Calculated properties

Compound; Space group; Functional; Result
C12H20Cl2ORuS; P-1; r2SCAN+rVV10; "mean Bader charge (Ru) 0.89 e; mean Bader charge (H) 0.07 e; mean Bader charge (C) -0.08 e; mean Bader charge (O) -1.35 e; mean Bader charge (S) 1.34 e; mean Bader charge (Cl) -0.62 e"
C4H8CaO10P2; P2/c; r2SCAN+rVV10; "mean Bader charge (Ca) 1.68 e; mean Bader charge (H) 0.39 e; mean Bader charge (C) 0.50 e; mean Bader charge (P) 3.67 e; mean Bader charge (O) -1.41 e"
InTi2; Cmcm; DFT (r2SCAN); "mean Bader charge (Ti) 0.61 e; mean Bader charge (In) -1.21 e"
La3SbN; Cmmm; r2SCAN+rVV10; "mean Bader charge (La) 1.18 e; mean Bader charge (Sb) -1.75 e; mean Bader charge (N) -1.80 e"
HfZr3; Pmmn; DFT (r2SCAN); "mean Bader charge (Hf) -0.71 e; mean Bader charge (Zr) 0.24 e"
Cu2Pd3Fe; Cmmm; DFT (r2SCAN); "mean Bader charge (Fe) 0.80 e; mean Bader charge (Pd) -0.40 e; mean Bader charge (Cu) 0.20 e"
Cu3Se2O6F2; C2/m; r2SCAN+U+rVV10; "mean Bader charge (Cu) 1.31 e; mean Bader charge (Se) 2.08 e; mean Bader charge (O) -1.10 e; mean Bader charge (F) -0.76 e"
UCdNa2Cl8; P2/m; r2SCAN+U; "mean Bader charge (Na) 0.89 e; mean Bader charge (Cd) 1.23 e; mean Bader charge (U) 2.46 e; mean Bader charge (Cl) -0.68 e"
In2Au2Y; Pmmn; DFT (r2SCAN); "mean Bader charge (Y) 1.77 e; mean Bader charge (Au) -1.24 e; mean Bader charge (In) 0.36 e"
La8Mg2In; C2/m; DFT (r2SCAN); "mean Bader charge (La) 0.39 e; mean Bader charge (Mg) -0.67 e; mean Bader charge (In) -1.78 e"
GaNiYGe2; Cmmm; DFT (r2SCAN); "mean Bader charge (Y) 1.71 e; mean Bader charge (Ni) -0.68 e; mean Bader charge (Ga) 0.07 e; mean Bader charge (Ge) -0.55 e"
VRbCs2F6; R-3m; r2SCAN+U; "mean Bader charge (Cs) 0.92 e; mean Bader charge (Rb) 0.90 e; mean Bader charge (V) 2.11 e; mean Bader charge (F) -0.81 e"